Crystal	Symmetry	System	Functional	Remark	Near-Fermi-level density of states (DOS, window half-width ≈ 0.4 eV) [states/eV per atom]
ZrSnS3Se	P1	In_Sn (5-fold site), 1 of 4 replaced	HSE06	-	0.259
Y2AuZn5	P21/m	-	TM	-	0.541
TaMoN	P4/nmm	Ag_Mo, 25% Ag doping	r2SCAN	-	0.412
In2BSb3	I-4m2	-	r2SCAN	-	0.122
ScZrP2	R-3m	Hf_Zr, 1 of 7 replaced	OFR2	-	0.367
Ge5Si2C	Cmm2	neutral V_C, 32 atoms per supercell	HSE06	doubtful: a label or description may not fit the structure that was computed	0.129
Ti2GaC MAX phase	P63/mmc	Ru_Ti, 1 of 16 replaced	PBEsol	-	0.435
PtSnTa2Se8	P3m1	-	r2SCAN+D3(BJ)	-	0.311
HfGaAl	P4/nmm	-	r2SCAN	-	0.379
D022 NbPd3	I4/mmm	Ru_Pd (site 2 of 2), 1 of 27 replaced	HISS	-	0.329
Ti6Al2P	P-62m	-	PBEsol	-	0.952
ZrTiSn2S8	P2/m	-	SOGGA11	-	0.145